{"formula": "monoclinic Cr4OF11", "sg": "P2", "xc": "r²SCAN+U", "B/G ratio": 1.00, "speed of longitudinal sound waves [km/s]": 5.49, "transverse wave speed cT [km/s]": 3.60, "mean acoustic wave velocity [km/s]": 3.94, "θD [K]": 521, "lower limit of lattice thermal conductivity [W m⁻¹ K⁻¹]": 1.4}
{"formula": "monoclinic C12H22IPSi", "sg": "P21", "xc": "r²SCAN+rVV10", "average Bader volume of Si [Å^3]": 4.7, "average Bader volume of C [Å^3]": 12.8, "average Bader volume of P [Å^3]": 6.2, "average Bader volume of H [Å^3]": 6.7, "average Bader volume of I [Å^3]": 57.6}
{"formula": "HfPd2Zn", "sg": "I4/mmm", "xc": "r²SCAN", "hafnium electric field gradient (Vzz) [×10²¹ V/m²]": -0.21, "Hf quadrupolar asymmetry parameter ηQ": 0.00, "unsigned quadrupole coupling constant (QCC) of Hf [MHz]": 16.7, "highest NQR transition frequency for Hf [MHz]": 3.58, "palladium electric field gradient (Vzz) [×10²¹ V/m²]": -4.37, "Pd quadrupolar asymmetry parameter ηQ": 0.00}
{"formula": "monoclinic KLiZrSe3", "sg": "P21/m", "xc": "HSE06", "calculated energy band gap [eV]": 1.74}